DFT results

The reaction [C2H3O2]* + Mo(CO)6 → [C2H3O2]Mo(CO)5* + CO at a full inhibitor layer of acetic acid (bound by AcOH + OH* → C2H3O2* + H2O; 3.4 per nm²) on amorphous SiO2 with 4.1 OH per nm² (1.45 nm² cell, gas at 10 Pa) was studied in transition-state theory on optB88-vdW//r2SCAN+rVV10 (remark: not checked against measurements; one patch of a glass that a learned potential made; the slab has a lower form; with estimated vibrations), where its Arrhenius desorption energy E_des of the gaseous product, T = 250 °C equals 0.17 eV and its log10 k in s⁻¹ for the product desorption step at 250 °C equals 11.9.